Computed values

RPBE//rev-vdW-DF2 gives cyclo[C(C(CH)(CH2))CCHC(CH3)CHCH] adsorbed on Ru(10-15) (remark: the same calculation in rev-vdW-DF2 missed its lab check) a formation energy with CH4(g) and H2(g) as reference states of 11.04 eV.

HSE06 on r²SCAN+rVV10 geometries predicts that Al0.75Sc0.25N:Ca,Hf (2.08 and 2.08 cat%, respectively), layered hexagonal structure with the layers fixed flat (zero pressure, one Al34Sc12HfCaN48 SQS) (remark: not checked against measurements) has a relative energy with respect to the wurtzite phase of 109.7 meV per formula unit.